DFT results

gaseous SiMe2(SH) (name: dimethyl(sulfanyl)silicon) was studied in PBE0-D3(BJ)//ωB97X-D3(BJ) (remark: not checked against measurements), where its ionisation energy (vertical) equals 7.40 eV, its first adiabatic ionization energy equals 6.33 eV, its vertical electron affinity equals 0.52 eV, its electron affinity E(optimized neutral) − E(optimized anion) equals 1.26 eV and its anion vertical electron detachment energy (VEDE) equals 1.99 eV.
O-site N in amorphous In-Ga mixed oxide ([In]:[Ga] = 1:1) (at an O site originally bonded to Ga at 2.02 Å, In at 2.09 Å, In at 2.17 Å, In at 2.33 Å) was studied in r2SCAN meta-GGA (remark: a learned potential made the glass; not checked against measurements, and a related check on crystals missed; a single hole may be bound too weakly; one site in one model), where its donor ionization energy (+/0) equals 1.18 eV, its (0/-) CTL below the CBM equals 1.42 eV, its (+/0) CTL above the VBM equals 0.62 eV and its acceptor ionization energy (0/-) equals 0.38 eV.
Re substituting for Ga in GaN (in its lowest form at each charge) was studied in r2SCAN meta-GGA (remark: not checked against measurements), where its lowest principal value of the force dipole tensor at defect charge q = +1, Fermi level at the top of the valence band (positive when it dilates the crystal) equals 1.4 eV, its median eigenvalue of Pij for q = +1 and EF = Ev (positive = lattice expansion) equals 7.1 eV and its P1 in the +1 charge state for EF = Ev (elastic dipole principal values ordered P1 ≥ P2 ≥ P3, positive for dilatation of the crystal) equals 8.4 eV.
Within r²SCAN+rVV10, a Re adatom on W(110) (remark: this method missed its lab check on metal adatoms) is found to have an adsorption energy relative to the free atom (negative = bound) of -7.051 eV.
the Ru–W pair (neutral atoms, isolated) (lowest electronic state found, relative to the separate atoms) was studied in scalar-relativistic LDA (remark: not checked against measurements), where its pair interaction energy at an interatomic distance of 0.8 Å equals 630.3 eV, its pair interaction energy at an interatomic distance of 0.9 Å equals 366.9 eV and its pair interaction energy at an interatomic distance of 1 Å equals 215.3 eV.
an N vacancy with added O near the interface of pseudomorphic Al0.25Ga0.75N on GaN(0001) (1.6 Å into the GaN from interface 1, the Ga face, (0001), of GaN against Al0.25Ga0.75N) was studied in HSE06 hybrid DFT (remark: one site in one model; not checked against measurements), where its dissociation energy for release of a free O atom, defect charge q = +1 in both initial and final states equals 7.86 eV, its binding energy with respect to free atomic oxygen (positive if favorable) for a Fermi level at the GaN valence band edge equals 6.95 eV, its binding energy relative to an isolated O atom with the Fermi level at midgap of GaN (positive = bound) equals 7.86 eV and its energy gain on capture of a neutral O atom from vacuum (Fermi level at the GaN conduction-band minimum, positive if exothermic) equals 7.67 eV.
tetragonal (P42/nmc) Hf0.5Zr0.5O2 with Mg on 6.25% of the cation sites and compensating vacancies on 3.12% of the O sites (stress-free, one quasi-random Hf15Zr15Mg2O62 cell) was studied in r2SCAN meta-GGA (remark: not checked against measurements; the tetragonal cell is distorted, and is tetragonal only on average), where its average high-frequency dielectric constant ε∞ equals 4.74.
Within ωB97M-V//ωB97X-D3(BJ), the gas-phase dissociation InH3(AsH3)⁺ (in loosely held pieces) → InH3⁺ (as loosely held pieces) + AsH3 (remark: not checked against measurements) is found to have an energy change on dissociation at 0 K of 2.46 eV.